MACE-MPA-0 (machine-learned potential) gives GaNiSrGe$_{2}$ (space group I4mm) a formation energy of -0.49 eV per atom.

PBEsol predicts that SnLiCsBr$_{2}$Cl$_{4}$ (space group C2) (remark: doubtful) has a hole mass (harmonic mean over directions) of 4.073 m_e.

LDA gives Ga$_{2}$Rh$_{2}$Ge (space group P$\bar{3}$m1) a volume of 15.1 Å³ per atom.

PET-MAD-S 1.6+D3(BJ) (machine-learned potential) predicts that ZnCd$_{4}$Te$_{5}$ (space group R3m) has a lowest optical phonon at the zone centre (negative if imaginary) of 19.51 cm⁻¹, a mean lattice thermal conductivity at 300 K of 3.511 W/(m K), a lattice thermal conductivity across the c axis at 300 K of 3.685 W/(m K) and a mean lattice thermal conductivity at 300 K with a single isotope of each element of 3.560 W/(m K).

PBEsol predicts that Pd3Zn (space group I4/mmm) (remark: without LO-TO splitting) has a highest zone-center phonon of 225 cm⁻¹.

AM05+U predicts that Zn$_{3}$MgS$_{2}$Se$_{2}$ (space group P3m1) has a volume of 21.5 Å³ per atom.

PBEsol gives AgYAs (space group P6$_{3}$/mmc) a lowest optical phonon at the zone centre (negative if imaginary) of 63.39 cm⁻¹.

N12 gives NiVCaAs$_{2}$ (space group I$\bar{4}$m2) a volume of 16.8 Å³ per atom.